Simulation summary

| Formula | Case | measured | Theory | Density ρ [g cm⁻³] | Mean NN distance [Å] | Shortest Cl–X distance (X in the first shell) [Å] | Distance from chlorine to the furthest atom in its first coordination sphere [Å] | Average transverse strain [%] |
|---|---|---|---|---|---|---|---|---|
| cubic perovskite cesium lead chloride | [110] axis strained uniaxially by +3% | unstrained CsPbCl3 (cubic perovskite, Pm-3m): density = 4.168 g/cm³ (323 K, X-ray) | DFT (r2SCAN) | 4.030 | 3.059 | 2.833 | 2.851 | -1.109 |